r2SCAN meta-GGA gives a (100)-oriented film of Au₈Ag₃ (film thickness ~13 Å, {510}-oriented with respect to the parent cubic axes) an electron work function of 4.88 eV.
HSE06 hybrid DFT gives the (010) face of AuAg₄In [Cmmm, No. 65] (12.5 Å thick layer) an electron work function of 4.07 eV.
HSE06 hybrid DFT gives the (101̄0) face of SrNiCu₂Ga₄ [R3̄m, No. 166] (3.6 Å thick layer) an electron work function of 3.97 eV.
HSE06 hybrid DFT gives the (112̄0) face of YScSe₂ [R3m, No. 160] (5.7 Å thick layer) an electron work function of 3.06 eV.